Calculations on an O vacancy near the interface of amorphous Al2O3 on amorphous InGaZnO4 (1.5 Å into the amorphous InGaZnO4 from interface 1, at a site bonded to 1 Ga + 2 In) with TASK (remark: one site in one model; a metastable level in HSE06; the glass itself may hold the carrier; the carrier is trapped on other atoms nearby; the same calculation in HSE06 missed its lab check) yield a transition level above valence band of amorphous InGaZnO4 (+1/0) of 1.93 eV. Calculations on N on the O site near the a-SiO₂/a-InGaZnO₄ heterointerface (interface model 2) (1.5 Å into the amorphous InGaZnO4 from interface 1) with HSE (remark: one site in one model; the glass itself may hold the carrier; this method missed its lab check) yield a transition level above valence band of amorphous InGaZnO4 (+1/0) of 2.05 eV. With HSE, we obtain for V_O near the a-HfO₂/a-InGaZnO₄ interface (2.4 Å into the amorphous InGaZnO4 from interface 1) (remark: one site in one model; a metastable level; the glass itself may hold the carrier; includes a wider rearrangement of the stack; this method missed its lab check) a transition level above valence band of amorphous InGaZnO4 (+1/0) of 2.39 eV.